Simulation summary

Calculations on c-[C(C)CCHCHCHCH]* + O* → c-[C(C)CCCHCHCH]* + OH* on Ru(10-15) with RPBE//rev-vdW-DF2 (remark: not checked against measurements) yield a ΔEr (each adsorbed species calculated separately) of 0.72 eV. With r²SCAN+rVV10//rev-vdW-DF2, we obtain for decomposition of surface-bound Mo(CH₃C(CH₂)(CH₃)N) to adsorbed Mo and adsorbed CH₃C(CH₂)(CH₃)N on molybdenum (110) (remark: this method puts whole depositions too far uphill) a ΔEr (each adsorbed species calculated separately) of -0.14 eV.